Computed values

Formula & Symmetry & Method & Result \\
\hline
Sr3SbBO3 & P6_3/mmc & DFT-r2SCAN & lattice thermal conductivity along the a axis at room temperature from the Boltzmann transport equation with r2SCAN 2.98 W/mK; lattice thermal conductivity along the b axis at room temperature (BTE, r2SCAN) 2.98 W/mK; lattice thermal conductivity along the c axis at room temperature (BTE, r2SCAN) 2.88 W/mK; phonon mean free path at 50% cumulative lattice thermal conductivity at room temperature (BTE, r2SCAN) 24.5 nm; average LTC at room temperature excluding isotope scattering, from r2SCAN Boltzmann transport calculations 3.03 W/mK; four-phonon scattering fraction for heat-carrying modes at room temperature from the Boltzmann transport equation with r2SCAN 7.7 % \\
WAs14O24 & P1 & DFT-HSE06 & computed electronic band gap 4.86 eV \\
ordered In0.75Al0.25P & P-43m & r2SCAN+rVV10 with independent particles and HSE06's gap, where absorption reaches 1 per μm & photon energy at α = 1 × 10⁴ cm⁻¹ 2.10 eV \\
zinc carbodiimide & I-42d & Boltzmann equation in the hybrid HSE06 & κ_C/(κ_P + κ_C) at room temperature (phonon BTE, HSE06) 3.89 %; max-to-min anisotropy ratio of the phonon thermal conductivity at room temperature from HSE06 BTE calculations 1.11; smallest principal value of the HSE06 BTE lattice thermal conductivity tensor at room temperature 7.63 W/mK; avg. phonon linewidth/frequency (300 K, BTE, HSE06) 1.94 %; HSE06-BTE ⟨κ_l⟩ at room temperature 7.90 W/mK; directionally averaged HSE06 κ_L at room temperature with 20 nm grains 2.68 W/mK \\